First-principles data

TiMo2Si2C5 [P3m1, No. 156] by r2SCAN+SOC → volume per atom 12 Å3/atom
ZrNb3C2N2 [Pmmm] by PBEsol → N(E) within ~0.2 eV of EF 0.377 states/eV per atom, G_VRH 189.3 GPa, Hill Young's modulus EH 471.5 GPa, polycrystalline Poisson's ratio ν (Hill average) 0.246, vL (polycrystal) 8.427 km/s, aggregate shear-wave velocity VS 4.893 km/s
ilmenite-type CaPbO3 by HSE06 (remark: without LO-TO splitting) → highest Γ-point phonon frequency 572 cm^-1
Cs3LuBrCl5 [P1, No. 1] by r2SCAN+D3(BJ)-ATM+SOC → calculated minimum direct band gap 5.391 eV
IrRh2Pt [I-4m2] by PBEsol → bulk resistivity at room temperature 7 μΩ-cm
ZrInSn [Cmcm, No. 63] by r2SCAN → N(E) within ~0.2 eV of EF 0.480 states/eV per atom
Mg2ZnCd3Se3Te3 [Cm] by HSE06 → calculated E_gap 1.5 eV
Nb3Mo5 [C2, No. 5] by PBEsol → N(E) within ~0.2 eV of EF 0.522 states/eV per atom, G_VRH 98.99 GPa, Hill Young's modulus EH 261.5 GPa, polycrystalline Poisson's ratio ν (Hill average) 0.321, vL (polycrystal) 6.187 km/s, aggregate shear-wave velocity VS 3.178 km/s
NiTe2 [Pnnm] by optB88-vdW (remark: without LO-TO splitting) → highest Γ-point phonon frequency 187 cm^-1
ordered Mg0.25Cd0.25Zn0.5Se [P-42m, No. 111] by r2SCAN+D4 → conduction-band effective mass 0.14 m0
YTi2Rh3 [P4/mmm, No. 123], same cell size and shape as YHf2Rh3 by LDA → calculated E_gap 0.0 eV
Sr4Sb2O [I4mm, No. 107], (001) in-plane biaxial strain of +2.4% by DD-RSH-CAM → calculated minimum direct band gap 1.998 eV
MgHfPtZn [F-43m] by HSE12s → C44 80.16 GPa, polycrystalline Poisson's ratio ν (Hill average) 0.323, vL (polycrystal) 4.188 km/s, aggregate shear-wave velocity VS 2.143 km/s, θD from the mean sound velocity 277.9 K
FeRh2In [P4/mmm, No. 123], under 9 GPa pressure by SevenNet-l3i5 (machine-learned potential) (remark: doubtful: it relaxed to a cell whose proportions differ from the given one's by over 8%) → lowest ω_opt(Γ) (< 0 if imaginary) 81.95 cm^-1
Mg2Sc2N2SO [I4/mmm, No. 139] by r2SCAN → enthalpy of formation -2.0 eV per atom
Mg2ZrLi [P4/mmm, No. 123] by PBEsol → N(E) within ~0.2 eV of EF 0.766 states/eV per atom, average vF 4.130 10⁵ m/s, G_VRH 20.92 GPa, Hill Young's modulus EH 53.01 GPa, C11 60.37 GPa, C12 39.43 GPa